DFT results

When interstitial H in LaMgNi4 (F-43m) is calculated with r²SCAN, the binding energy of a single interstitial H atom is 0.43 eV, the ΔV_rel(H_i) is 4.4 Å³ and the Δμ_tot of the cell upon incorporation of a single H atom is -0.71 μ_B. When interstitial H in YRe2SiC (Cmcm) is calculated with r²SCAN, the binding energy of a single interstitial H atom is -0.61 eV, the ΔV_rel(H_i) is 3.4 Å³ and the Δμ_tot of the cell upon incorporation of a single H atom is 0.00 μ_B.